First-principles data

When a neutral Li-on-Zn antisite in LiZn2GaO4 in I-42m (32-atom cell, from the pure elements) is calculated with DFT-HSE06 (remark: doubtful: it includes the strain energy of another functional's geometry), the defect formation enthalpy ΔHf is 1.9 eV.